1. CGeSi₂ (C2/m): LDA (remark: doubtful: it includes the strain energy of another functional's geometry) E_mix (ref. SiGe and SiC, both C2/m) 116.6 meV/atom